First-principles data

TaVN<sub>2</sub> (P-3m1); r2SCAN; crystallographic density D<sub>x</sub> 11.04 g/cm3; average nearest-neighbour interatomic distance 2.143 Å; a-axis lattice constant 2.850 Å; lattice constant c 16.67 Å; avg. NN distance at the V site (6 neighbors) 2.093 Å
Dy2Pd3ZnSi4 (P-4m2); PBEsol; crystallographic density D<sub>x</sub> 8.117 g/cm3; average nearest-neighbour interatomic distance 2.546 Å; a-axis lattice constant 4.069 Å; lattice constant c 10.15 Å; avg. NN distance at the Dy site (16 neighbors) 3.183 Å
CrCo<sub>2</sub>Ir<sub>2</sub>ZnGa<sub>2</sub> (P4mm); r2SCAN; crystallographic density D<sub>x</sub> 12.48 g/cm3; average nearest-neighbour interatomic distance 2.504 Å; a-axis lattice constant 4.168 Å; lattice constant c 5.814 Å; avg. NN distance at the Cr site (14 neighbors) 2.705 Å
Cd<sub>2</sub>Hg<sub>2</sub>SeTe<sub>3</sub> (Cm); r2SCAN; crystallographic density D<sub>x</sub> 6.670 g/cm3; average nearest-neighbour interatomic distance 2.757 Å; a-axis lattice constant 15.84 Å; lattice parameter b 9.155 Å; lattice constant c 9.156 Å; β (conventional cell) 125.3 degrees
Zn<sub>4</sub>O<sub>3</sub>Se (I-42m); PBEsol; crystallographic density D<sub>x</sub> 5.790 g/cm3; average nearest-neighbour interatomic distance 2.042 Å; a-axis lattice constant 4.874 Å; lattice constant c 9.379 Å; avg. NN distance at the Se site (4 neighbors) 2.364 Å
Nb<sub>2</sub>TaAl (P4/mmm); r2SCAN; crystallographic density D<sub>x</sub> 9.394 g/cm3; average nearest-neighbour interatomic distance 2.825 Å; a-axis lattice constant 3.395 Å; lattice constant c 6.037 Å; avg. NN distance at the Nb site (14 neighbors) 3.022 Å
NiPdSi (P4/nmm); r2SCAN; crystallographic density D<sub>x</sub> 7.775 g/cm3; average nearest-neighbour interatomic distance 2.351 Å; a-axis lattice constant 3.923 Å; lattice constant c 5.362 Å; avg. NN distance at the Ni site (4 neighbors) 2.294 Å
ZrPd<sub>8</sub> (I4/mmm); r2SCAN; crystallographic density D<sub>x</sub> 11.28 g/cm3; average nearest-neighbour interatomic distance 2.786 Å; a-axis lattice constant 8.371 Å; lattice constant c 3.960 Å; avg. NN distance at the Zr site (12 neighbors) 2.791 Å